{"compound": "trigonal Ti3Sn2S5Se5", "space_group": "#156", "system": "in the Hf3Sn2S5Se5 lattice", "method": "r2SCAN+D3(BJ)", "⟨dNN⟩ [Å]": 2.568, "mean distance d_avg of the 6 nearest atoms from the Ti site [Å]": 2.543}
{"compound": "trigonal HgZnTe2", "space_group": "#156", "method": "PBEsol+D3(BJ)", "remark": "doubtful: it includes the strain energy of another functional's geometry", "formation enthalpy [eV/atom]": -0.12}
{"compound": "tetragonal W2AlSi3", "space_group": "#99", "method": "mBEEF", "atomic volume [Å^3/atom]": 13.6}
{"compound": "CsY2TlSe4", "space_group": "P-6m2", "method": "HSE06+BSE", "refractive index at 589 nm including excitonic effects": 2.842}